First-principles data

## acetylacetone (enol) adsorbed on fluorinated bixbyite Y2O3(111), with 9.3 F per nm², undissociated, 0.52 molecules/nm²
r2SCAN+rVV10 results
remark: one of several forms of this termination; at best metastable, as a reacted form is lower in r2SCAN+rVV10
net Bader charge on the adsorbate: -0.24 e
vacuum level shift on adsorption: 0.01 eV